Computed values

At the r2SCAN+rVV10 level, rutile-phase TiO₂ containing 2 Al in place of Ti and 1 vacant O site per 16 formula units (most energetically favorable configuration examined, (101) film with -2% biaxial misfit strain, symmetry P1) (remark: not checked against measurements; the rutile cell can't hold a distortion that may lower it; for one orientation of the dopants) shows a mean bond distance around Al of 1.887 Å, a minimum first-shell bond length R_min of Al of 1.849 Å, an ECN of Al of 6, a largest deviation of Al from its ideal lattice site of 0.07 Å, a mean bond distance around Ti of 1.925 Å and a minimum first-shell bond length R_min of Ti of 1.754 Å. According to r2SCAN+rVV10, the (101̄0) 180° domain wall in wurtzite AlN (zigzag polarity-inversion boundary (IDB*), +4% strain along both axes perpendicular to the polar axis) has a mean bond length d_av of Al away from the domain wall of 1.927 Å, a l_av(Al), domain wall of 1.925 Å and a mean Al bond length at the transition state for domain-wall motion of 1.939 Å.